## reaction Ru(hfac)2(CO)2* + H* → Ru(hfac)(CO)2* + Hhfac* on Ru(0001), Hhfac: hexafluoroacetylacetone (enol), hfac: hexafluoroacetylacetonate
rev-vdW-DF2 results
remark: this method missed its lab check; only an estimate, as no saddle converged
activation energy relative to the separately adsorbed reactants: 1.81 eV

## ligand-elimination step Mo(CH2CHCHCH2)* + O* → Mo* + CH2CHCH(CH2)O* on Mo(110)
rev-vdW-DF2 results
remark: this method missed its lab check; the path may rise further; a much lower path may exist; only an estimate, as no saddle converged
activation energy relative to the separately adsorbed reactants: 2.96 eV